Computed values

Crystal & Symmetry & Method & Magnetic moment [μB per atom] \\
\hline
LaFe2Al & R3m & DFT (r2SCAN) & 1.03 \\
cubic GaSe₄Te₄V₄ & F4̄3m, No. 216 & DFT (r2SCAN) & 0.38 \\
monoclinic C₁₄H₁₄N₈NiO₂ & P2₁/c, No. 14 & r2SCAN+rVV10 & 0.05 \\
orthorhombic Ag₃Cl₆Zn & Cmc2₁, No. 36 & DFT (r2SCAN) & 0.00 \\